acac/Pt(111), 1.69 nm² cell, acac: acetylacetonate by r²SCAN+rVV10//rev-vdW-DF2 (remark: not checked against measurements) → ΔE_f per adsorbate at θ = 4.1 nm⁻² (ref. CH4(g), H2O(g), H2(g)) 5.80 eV, ΔE_f per adsorbate at θ = 5.3 nm⁻² (ref. CH4(g), H2O(g), H2(g)) 6.27 eV
As2Se3 in C2/m, monoclinic, K substitutional on As (K_As), Wyckoff letter i, multiplicity 4, bonded to 3 Se, mean bond length 2.47 Å by r²SCAN+rVV10 with HSE06 band edges (remark: this method missed its lab check) → charge-state transition level (0/−2) referenced to the VBM 0.24 eV, charge-state transition level (0/−2) under the CBM 0.82 eV
cluster of 6 Ta atoms on the bare ZrN(100) surface, unreacted with the surface by PBEsol (remark: the same calculation in r2SCAN+rVV10 missed its lab check; a larger cell may hold a lower, longer shape) → flat-lying to heaped or upright conversion energy 0.96 eV
Si2CN4 in Aea2, orthorhombic, Ti interstitial defect (Ti_i) by DD-RSH-CAM (remark: a lower state may be missing; the carriers may be the host's own; a charge may not be stable; a further charge may be stable; this method missed its lab check) → lowest stable charge state q -4 e
monoclinic HfO2, Nb–Mg complex (Nb_Hf–Mg_Hf), charge-state-specific ground-state geometry by HSE06 (remark: the supercell may bias an open shell's anisotropy; not checked against measurements) → gradient of formation energy against tensile biaxial strain, (001) plane, charge -2, p-type limit (E_F at VBM) -26 meV/%, slope of defect formation energy vs. tensile strain, uniaxial stress along [100], charge -2, Fermi level at the valence band edge -72 meV/%
amorphous In-Ga-Zn oxide (In:Ga:Zn = 1:3:6), O atom (bonded to 2 Ga and 1 Zn at 1.85 to 1.93 Å), defect-free, quenched sample 5 by r2SCAN (remark: such values missed their lab check; a learned potential made the glass) → ¹⁷O QCC (C_Q) 4.39 MHz, EFG tensor asymmetry 0.41
α-cristobalite SiO2(101) slab with single (Q3) silanols at a coverage of 4.9 nm⁻², C atom (in C4H9O2Sb; bonded to 3 H and C; one of 2 alike) of the adsorbed product of the step O-Sb(OEt)2* + H → O-Sb(OEt)(OCHMe)* + H2 (earlier: Sb(OEt)3 binds at O-H and loses OEt as EtOH), coverage 0.61 × 10¹⁴ cm⁻² by PBEsol ΔSCF on r²SCAN+rVV10 geometries (remark: its lab check passed, but had no case like this; the product may have lower forms; less sure, as electrons probably drifted into a level that the hole pulls down) → binding energy E_b of the carbon 1s level with respect to the vacuum level of the surface without adsorbates (calibrated to one measured line) 290.33 eV
AuAl2 in Fm-3m, free-standing 1.06 nm thick (110) film, 5 atomic layers by RPBE on rescaled r²SCAN geometries → g(E_F), electronic density of states per atom at the Fermi level 0.423 states/(eV atom)
the reaction Al(C2H5)I2* → AlI2* + C2H5* on Al/Cu-terminated θ-CuAl2(101) by harmonic transition-state theory on r²SCAN+rVV10//rev-vdW-DF2 (remark: the same calculation in rev-vdW-DF2 missed its lab check on barriers) → log10 k_f(200 °C) in s⁻¹ 5.0, log10 k_f(300 °C) in s⁻¹ 6.2, log10 k_f(400 °C) in s⁻¹ 7.0, log10 of the reverse rate constant in s⁻¹ at 300 °C, per site at unit coverages 8.6, log10 of the reactive sticking coefficient at 300 °C 0.0
TaI5* → TaI4* + I* step on Al-terminated Al3Ta(110) at a C2H5 precoverage of 5.0 nm⁻², slab cell with a surface area of 1.4 nm² by r²SCAN+rVV10//rev-vdW-DF2 (remark: the same calculation in rev-vdW-DF2 missed its lab check on clean surfaces' barriers; the layer rearranges into a higher form than its reference, and a lower one may exist) → E_TS − E_IS, with the adsorbed reactant as initial state 0.28 eV
isolated slab with 3 metal-atom layers built from bulk ferroelectric Pca21 ZrO2 in the (100) orientation, polar axis ∥ c, adsorbate-free by one-shot HSE06 on r²SCAN+rVV10 orbitals and geometries (remark: not checked against measurements; it may have no barrier to the lower form; only metastable; the k-mesh can miss a band edge) → ionization energy of the surface with the higher vacuum level 8.15 eV, ionization potential (IP) at the face with the lower vacuum level 7.91 eV, electron affinity χ on the side with the higher vacuum level 3.32 eV, electron affinity relative to the lower of the film's two vacuum levels 3.08 eV
TS2 (aqueous Ge–Si cleavage by OH⁻, Ge(SiH3)(OH)2-SiH3 cluster model of SiGe), 2 further explicit waters, etchant at 1 mol/L, associative path; at this point: Ge-Si breaks by ωB97M-V/SMD//B3LYP-D4 → WBI(Ge–Si_leaving) 0.14, IAO charge on the central Ge atom 1.28 e, partial charge on the leaving silicon from intrinsic atomic orbital analysis -0.29 e
shorted Hf0.5Zr0.5O2-based FeCAP (Pca21 phase, (111) orientation) with Ir(111) electrodes, 6 cation planes thick, ordered alloy, fcc Ir strained to fit the film, abrupt single-domain model, polarization counted from cubic fluorite, with 1 O added for each outermost cation at its top interface, polarized away from the top interface, at the interface that the polarization points away from by r²SCAN+rVV10 (remark: not checked against measurements) → areal number density of film O to electrode Ir contacts 28.7 per nm², shortest contact distance between film O and electrode Ir atoms 1.97 Å, average O(film)–Ir(electrode) bond length 2.06 Å, areal number density of film Hf to electrode Ir contacts 2.2 per nm², shortest contact distance between film Hf and electrode Ir atoms 3.60 Å, average Hf(film)–Ir(electrode) bond length 3.60 Å
monoclinic (P21/c) Hf0.5Zr0.5O2 with Ca on 6.25% of the cation sites and compensating vacancies on 3.12% of the O sites, clamped to the polar phase's (001) plane at +2% biaxial strain, in its own lowest orientation, one quasi-random Hf15Zr15Ca2O62 cell by r²SCAN+rVV10 (remark: not checked against measurements) → energy above the polar Pca2_1 film -53.4 meV per formula unit
non-crystalline Si2N2O with 1.7 NH2, 3.4 OH and 3.4 NH terminations per nm², surface Si atom (bonded to 2 O and N, and to O of the adsorbate; 1.7 Å below the adsorbate-free surface's top heavy atom) beside reacted O3 (split into O2 (on Si) and H2NO (with NH2 from the slab, with no bond to the surface)), coverage 0.85 × 10¹⁴ cm⁻² by r²SCAN ΔSCF on r²SCAN+rVV10 geometries (remark: its lab check passed, but had no case like this; one small patch, and a learned potential made the glass; the surface is metastable, as it has a lower form; other products may be lower) → binding energy E_b of the silicon 2p3/2 level with respect to the vacuum level of the surface without adsorbates (calibrated to one measured line) 107.32 eV, XPS chemical shift of Si 2p3/2 from the substrate component 0.66 eV, Si 2p3/2 core-level shift excluding final-state screening, relative to the same line of the substrate 0.40 eV, final-state term of ΔE_B(Si 2p3/2) relative to the substrate peak 0.26 eV
a (101) superlattice of rutile TiO2 and SnO2, 3 and 1 cation planes in turn, stress-free, space group Pc, the ideal rutile cell's axes by PBEsol on r²SCAN+rVV10 geometries (remark: not checked against measurements; the rutile cell can't hold a distortion that may lower it) → site-averaged aa component of the O Born effective charge tensor -2.73 e, mean oxygen dynamical effective charge along the b axis -2.75 e, mean cc component of the Born effective charge tensor of O -3.25 e
V substituted at the Zr position in non-crystalline Ni50Zr50, mean of the per-site values by PBEsol on r²SCAN geometries (remark: not checked against measurements; a learned potential made the glass; only 2 sites gave a value) → substitution energy relative to bulk V and bulk Zr 0.76 eV
a-GaZnO (Ga:Zn = 2:1), O atom (neighbours Ga at 1.84 Å (which has 5 O), Ga at 1.86 Å (4 O), Ga at 1.96 Å (3 O); 2.85 Å from the defect) at an O vacancy (charge 0; the missing O was bonded to 3 Ga; nearest metals Ga at 1.5 Å, Ga at 1.9 Å, Ga at 2.2 Å, Ga at 3.1 Å and Zn at 3.4 Å) by r2SCAN (remark: such values missed their lab check; a learned potential made the glass; includes a lasting rearrangement of the glass) → ¹⁷O QCC (C_Q) 6.10 MHz, EFG tensor asymmetry 0.15
CH3CH2OH adsorbed on the (0001) surface of Ru precovered with 3.1 Me-amd per nm², 1.59 nm² cell, Me-amd: N,N'-dimethylacetamidinate by RPBE//rev-vdW-DF2 (remark: the same calculation in rev-vdW-DF2 missed its lab check on clean surfaces) → energy of adsorption (negative = exothermic) 0.78 eV
AlP (F-43m) with Te on 1.56% of the P sites (3.8×10²⁰ cm⁻³), periodic array of neutral dopants, at the undoped r2SCAN lattice, no spin-orbit coupling by LAK on r²SCAN geometries (remark: not checked against measurements) → zone-folding-corrected Fermi velocity ratio v_F(doped)/v_F(undoped band) 1.01, spectral weight retained by the unfolded band at E_F 93 %, fraction of the band's weight on tellurium at the Fermi surface 1.9 %, Fermi-surface band character from the original atom on the dopant site, before substitution 0.7 %
w-AlN, Y–Mg complex (Y_Al–Mg_Al), charge-state-specific ground-state geometry by r2SCAN (remark: not checked against measurements) → P_min (q = -1, E_F at VBM), lowest principal value of the elastic dipole tensor P_ij (P > 0 for expansion) 10.4 eV, intermediate principal value of the elastic dipole tensor (positive = expansive) for charge state -1, Fermi level at the VBM 29.3 eV, P_max(q = -1, E_F = E_VBM), largest eigenvalue of the elastic dipole tensor (positive = expansion) 30.6 eV
bulk BaF2 in Fm-3m, etch reaction BaF2(s) + HCOOH(g) → BaF(HCOO)(g) + HF(g) by RPBE//r²SCAN+rVV10 (remark: only r2SCAN+rVV10 has a lab check's verdict) → overall reaction energy, normalised to the number of atoms removed 2.65 eV
Ru replacing Al at the coincident-site interface formed by Al-terminated θ-CuAl2(001) and O-terminated α-quartz SiO2(0001), solute at an Al site, 3.4 Å from the interface plane, 1.08 nm² of interface per solute atom, matching 3:5 surface unit cells, rotated 15°, SiO2 at 3.5% and -0.4% strain by r2SCAN (remark: not checked against measurements; an idealized interface, with no sites tried inside the SiO2; the partner has distorted; a lower, rearranged form isn't counted; may depend strongly on the coverage) → energy of the segregated solute minus that of the solute on a substitutional site in bulk CuAl2 -0.29 eV
6-cation-layer rutile (P42/mnm) TiO2(110) slab in vacuum, p(2×1), clean surfaces, 2 Y on Ti sites plus 1 O vacancy per 38 Å², dopants one cation layer below the surface by r²SCAN+rVV10 (remark: not checked against measurements) → site-averaged yttrium effective coordination number 6.7, average Y bond length 2.301 Å, average atoms-in-molecules (AIM) charge on yttrium 2.24 e, minimum distance between yttrium atoms 4.04 Å, closest Y-to-O-vacancy distance 1.04 Å, mean change in the vectors of bonds distant from the dopant sites 0.03 Å